DFT results

c-BN, strained +2.25% in shear between [110] and [001] / HSE06+BSE / n(589 nm) with excitonic effects: 2.249 [observed: unstrained BN (zincblende, F-43m): refractive index 2.117 (nominally at 540-590 nm)]
ZnHfN₂ in P3m1, trigonal, 20 GPa / G0W0+BSE / n(589 nm) with excitonic effects: 2.860
HfO₂ in P4₂/nmc, tetragonal, 7.5 GPa / HSE06+BSE / n(589 nm) with excitonic effects: 2.304 [observed: HfO2 (phase not stated) at ambient pressure: refractive index 1.95 (infrared)]
γ-TeO2 in P212121, -1.2% uniaxial strain along [100] / HSE06+BSE / n(589 nm) with excitonic effects: 2.417 [observed: unstrained TeO2 (P41212): refractive index 2.35]
ScSbO₄ in Cmmm, orthorhombic / HSE06+BSE / n(589 nm) with excitonic effects: 2.058
rhombohedral perovskite LaAlO₃ / HSE06+BSE / n(589 nm) with excitonic effects: 2.150 [observed: refractive index 2 (single crystal, at 611 nm)]
SrO in P4/nmm, tetragonal / HSE06+BSE / n(589 nm) with excitonic effects: 2.086 [observed: SrO (rock-salt, Fm-3m): refractive index 1.87 (at 589 nm)]
4H-SiC in P6₃mc, hexagonal, (0001)-plane biaxial strain: -2.4% / HSE06+BSE / n(589 nm) with excitonic effects: 2.627 [observed: unstrained SiC (4H, P63mc): refractive index 2.712]